Simulation summary

acid hydrolysis of the Si-O bond in SiF3-OB(OH)2 (a borosilicate glass cluster model) with H3O⁺ in aqueous solution, 3 additional explicit water molecules, 1 M etchant, associative mechanism
functional: ωB97M-V/C-PCM//B3LYP-D4
remark: this method missed its lab check; the change with temperature is unreliable; a lower path may exist; probably too high, as the hydronium must stay beside the bond
log10 of the Eyring rate per bond in s⁻¹ (80 °C, 1 mol/L of etchant): -0.6
log10 of the Eyring rate per bond in s⁻¹ (160 °C, 1 mol/L of etchant): 0.0

aqueous cleavage of the Si-Si bond of SiH2(OH)-SiH2CH3 (a cluster model of carbon-doped silicon) by OH⁻, 3 additional explicit water molecules, 1 M etchant, associative mechanism
functional: LC-ωPBE-D3(BJ)/SMD//B3LYP-D4
remark: this method missed its lab check; the change with temperature is unreliable
log10 of the Eyring rate per bond in s⁻¹ (80 °C, 1 mol/L of etchant): 0.9

the aqueous cleavage of the Nb-N bond of NbO(OH)2-NHNbO(OH)2 (a cluster model of the oxidised surface of a nitride of Nb) by H3PO4, 3 further explicit waters, etchant at 1 mol/L, a path on which the metal first binds the new group
functional: r2SCAN-D4/SMD//B3LYP-D4
remark: this method missed its lab check; the change with temperature is unreliable; another path, with a much lower barrier, may be taken instead; the metal has fewer neighbors than in many solids, so may react far more easily than its film; the metal may hold too few waters; ωB97M-V's barriers on metals are below measured ones; forms with a further bridge, which can be much lower, were left out
log10 of the Eyring rate per bond in s⁻¹ (80 °C, 1 mol/L of etchant): 9.5
log10 of the Eyring rate per bond in s⁻¹ (160 °C, 1 mol/L of etchant): 10.1

aqueous cleavage of the In-O bond of In(OH)2(H2O)-OGa(OH)2(H2O) (a cluster model of an oxide of In, Ga, Zn or Sn, such as IGZO or ITO) by H3PO4, 3 additional explicit water molecules, 1 M etchant, pathway in which the metal first binds the incoming group
functional: PBE0-D3(BJ)/SMD//B3LYP-D4
remark: this method missed its lab check; the change with temperature is unreliable; the metal has fewer neighbors than in many solids, so may react far more easily than its film; the metal may hold too few waters; ωB97M-V's barriers on metals are below measured ones; forms with a further bridge, which can be much lower, were left out
log10 of the Eyring rate per bond in s⁻¹ (80 °C, 1 mol/L of etchant): 7.0
log10 of the Eyring rate per bond in s⁻¹ (160 °C, 1 mol/L of etchant): 8.1

aqueous-phase scission of the niobium–oxygen bond in NbO(OH)2-ONbO(OH)2 (a molecular model for Nb2O5) by H2O2 (whose oxygen–oxygen bond stays intact), 3 additional explicit water molecules, 1 M etchant, pathway in which the metal first binds the incoming group
functional: PBE0-D3(BJ)/SMD//B3LYP-D4
remark: this method missed its lab check; the change with temperature is unreliable; the metal has fewer neighbors than in many solids, so may react far more easily than its film; the metal may hold too few waters; ωB97M-V's barriers on metals are below measured ones; forms with a further bridge, which can be much lower, were left out
log10 of the Eyring rate per bond in s⁻¹ (80 °C, 1 mol/L of etchant): 8.2

aqueous cleavage of the B-N bond of B(OH)2-NHBH2 (a cluster model of boron nitride) by H3PO4, 3 additional explicit water molecules, 1 M etchant, associative mechanism
functional: LC-ωPBE-D3(BJ)/SMD//B3LYP-D4
remark: this method missed its lab check; the change with temperature is unreliable
log10 of the Eyring rate per bond in s⁻¹ (80 °C, 1 mol/L of etchant): -0.7
log10 of the Eyring rate per bond in s⁻¹ (160 °C, 1 mol/L of etchant): -0.1

Si–O bond cleavage at SiF2-O in the SiF2O(SiH2O) ring (a cluster model of strained SiO2) by HF in aqueous solution, 3 additional explicit water molecules, 1 M etchant, associative mechanism
functional: DLPNO-CCSD(T)/CBS//B3LYP-D4 plus ωB97M-V/SMD solvation
remark: this method missed its lab check; the change with temperature is unreliable; rough, as its top isn't a saddle
log10 of the Eyring rate per bond in s⁻¹ (80 °C, 1 mol/L of etchant): 6.4

aqueous cleavage of the Si-N bond of Si(NH2)2F-NHSiH3 (a cluster model of silicon nitride) by H2O2 (keeping its O-O bond), 3 additional explicit water molecules, 1 M etchant, associative mechanism
functional: PBE0-D3(BJ)/SMD//B3LYP-D4
remark: this method missed its lab check; the change with temperature is unreliable; probably overstates the barrier, as another protonated group would leave first; ωB97M-V's Si-N barriers are far below those from measured etch rates
log10 of the Eyring rate per bond in s⁻¹ (80 °C, 1 mol/L of etchant): 4.9

the aqueous cleavage of the Si-O bond of Si(CH=CH2)(OH)2-OSiH3 (a cluster model of a low-k film or a silane's monolayer) by OH⁻, 3 further explicit waters, etchant at 1 mol/L, associative path
functional: ωB97M-V/C-PCM//B3LYP-D4
remark: this method missed its lab check; the change with temperature is unreliable
log10 of the Eyring rate per bond in s⁻¹ (80 °C, 1 mol/L of etchant): 5.3

the aqueous cleavage of the Si-Sn bond of SiH3-SnH3 (a cluster model of SiGeSn) by OH⁻, 3 further explicit waters, etchant at 1 mol/L, associative path
functional: r2SCAN-D4/SMD//B3LYP-D4
remark: this method missed its lab check; the change with temperature is unreliable
log10 of the Eyring rate per bond in s⁻¹ (80 °C, 1 mol/L of etchant): 3.7

aqueous cleavage of the Si-O bond of Si(OH)3-OGe(OH)3 (a cluster model of SiGe's oxide) by water (helped by H3PO4), 3 additional explicit water molecules, 1 M etchant, associative mechanism
functional: r2SCAN-D4/SMD//B3LYP-D4
remark: this method missed its lab check; the change with temperature is unreliable
log10 of the Eyring rate per bond in s⁻¹ (80 °C, 1 mol/L of etchant): 1.0
log10 of the Eyring rate per bond in s⁻¹ (160 °C, 1 mol/L of etchant): 0.9

aq. H2O2 oxidation of Ge(OH)3-SnH3 (Ge-Sn bond, GeSn cluster model), stepwise oxidative pathway, 1 M etchant, 3 added explicit waters
functional: r2SCAN-D4/SMD//B3LYP-D4
remark: this method missed its lab check; the change with temperature is unreliable
log10 of the Eyring rate per bond in s⁻¹ (80 °C, 1 mol/L of etchant): 1.0

the aqueous cleavage of the Si-N bond of Si(NH2)2(OH)-NHSiH3 (a cluster model of silicon nitride) by HF2⁻, 3 further explicit waters, etchant at 1 mol/L, associative path
functional: LC-ωPBE-D3(BJ)/SMD//B3LYP-D4
remark: this method missed its lab check; the change with temperature is unreliable; probably overstates the barrier, as another protonated group would leave first; ωB97M-V's Si-N barriers are far below those from measured etch rates
log10 of the Eyring rate per bond in s⁻¹ (80 °C, 1 mol/L of etchant): 0.9

the aqueous cleavage of the Si-N bond of Si(OH)3-NHBH2 (a cluster model of SiBN) by acid hydrolysis with H3O⁺, 3 further explicit waters, etchant at 1 mol/L, associative path
functional: PBE0-D3(BJ)/SMD//B3LYP-D4
remark: this method missed its lab check; the change with temperature is unreliable; probably too high, as the hydronium must stay beside the bond; ωB97M-V's Si-N barriers are far below those from measured etch rates
log10 of the Eyring rate per bond in s⁻¹ (80 °C, 1 mol/L of etchant): -2.6
log10 of the Eyring rate per bond in s⁻¹ (160 °C, 1 mol/L of etchant): -1.3

aqueous Ge-Si scission with HF2⁻ as the etching species (Ge(SiH3)(OH)2-SiH3 cluster for SiGe), 3 additional explicit water molecules, 1 M etchant, associative mechanism
functional: r2SCAN-D4/SMD//B3LYP-D4
remark: this method missed its lab check; the change with temperature is unreliable; ωB97M-V's barriers for Ge and SiGe are far above those from measured etch rates
log10 of the Eyring rate per bond in s⁻¹ (80 °C, 1 mol/L of etchant): -7.2

Zr-N cleavage by aqueous HF2⁻ etchant on surface-oxidized Zr nitride (surface cluster model ZrF3-NHZr(OH)3), 3 additional explicit water molecules, 1 M etchant, pathway in which the metal first binds the incoming group
functional: r2SCAN-D4/SMD//B3LYP-D4
remark: this method missed its lab check; the change with temperature is unreliable; another path, with a much lower barrier, may be taken instead; the metal has fewer neighbors than in many solids, so may react far more easily than its film; the metal may hold too few waters; ωB97M-V's barriers on metals are below measured ones; forms with a further bridge, which can be much lower, were left out
log10 of the Eyring rate per bond in s⁻¹ (80 °C, 1 mol/L of etchant): 1.5

aqueous Si-N scission with HF as the etching species (Si(NH2)3-NHCH3 cluster for SiCN), 3 additional explicit water molecules, 1 M etchant, associative mechanism
functional: ωB97M-V/C-PCM//B3LYP-D4
remark: this method missed its lab check; the change with temperature is unreliable; ωB97M-V's Si-N barriers are far below those from measured etch rates
log10 of the Eyring rate per bond in s⁻¹ (80 °C, 1 mol/L of etchant): 8.8

the aqueous cleavage of the Ge-S bond of GeH2(OH)-SGeH3 (a cluster model of GeS2) by HCl, 3 further explicit waters, etchant at 1 mol/L, its parts already together, direct path with no adduct
functional: PBE0-D3(BJ)/SMD//B3LYP-D4
remark: this method missed its lab check; the change with temperature is unreliable
log10 of the Eyring rate per bond in s⁻¹ (80 °C, 1 mol/L of preassociated etchant): 3.3

aqueous cleavage of the Zn-O bond of Zn(OH)(H2O)2-OZn(OH)(H2O)2 (a cluster model of an oxide of In, Ga, Zn or Sn, such as IGZO or ITO) by two HF, 3 additional explicit water molecules, 1 M preassociated etchant, incoming ligand binds to the metal first
functional: LC-ωPBE-D3(BJ)/SMD//B3LYP-D4
remark: this method missed its lab check; the change with temperature is unreliable; the metal has fewer neighbors than in many solids, so may react far more easily than its film; the metal may hold too few waters; ωB97M-V's barriers on metals are below measured ones; forms with a further bridge, which can be much lower, were left out
log10 of the Eyring rate per bond in s⁻¹ (80 °C, 1 mol/L of preassociated etchant): 7.2

aqueous oxidation of the Si-Si bond of Si(OH)-Si at a corner of a ten-atom cage cut from silicon and capped with H, as on a (111) face (a cluster model of silicon) by HO2⁻, stepwise oxidative pathway, 1 M etchant, 3 added explicit waters
functional: PBE0-D3(BJ)/SMD//B3LYP-D4
remark: this method missed its lab check; the change with temperature is unreliable
log10 of the Eyring rate per bond in s⁻¹ (80 °C, 1 mol/L of etchant): 6.2

aqueous oxidation of the Si-Si bond of SiH3-SiH3 (a cluster model of silicon) by H2O2 with F⁻, 3 extra explicit H2O, preassociated etchant at 1 mol/L, multistep oxidation
functional: r2SCAN-D4/SMD//B3LYP-D4
remark: this method missed its lab check; the change with temperature is unreliable
log10 of the Eyring rate per bond in s⁻¹ (80 °C, 1 mol/L of preassociated etchant): 2.5

the aqueous cleavage of the Ge-O bond of GeCl2(OH)-OGeH3 (a cluster model of GeO2) by HCl, 3 further explicit waters, etchant at 1 mol/L, its parts already together, associative path
functional: LC-ωPBE-D3(BJ)/SMD//B3LYP-D4
remark: this method missed its lab check; the change with temperature is unreliable
log10 of the Eyring rate per bond in s⁻¹ (80 °C, 1 mol/L of preassociated etchant): 5.0

the aqueous cleavage of the Si-Si bond of Si(OH)-Si across the dimer of a nine-atom cage cut from Si(100) and capped with H (a cluster model of silicon) by OH⁻, 3 further explicit waters, etchant at 1 mol/L, direct path with no adduct
functional: ωB97M-V/C-PCM//B3LYP-D4
remark: this method missed its lab check; the change with temperature is unreliable; a lower path may exist
log10 of the Eyring rate per bond in s⁻¹ (80 °C, 1 mol/L of etchant): 3.2

aqueous cleavage of the Si-C bond of Si(OH)3-C2H5 (a cluster model of a low-k film, as made or after a plasma) by F⁻, 3 additional explicit water molecules, 1 M etchant, associative mechanism
functional: PBE0-D3(BJ)/SMD//B3LYP-D4
remark: this method missed its lab check; the change with temperature is unreliable
log10 of the Eyring rate per bond in s⁻¹ (80 °C, 1 mol/L of etchant): -13.7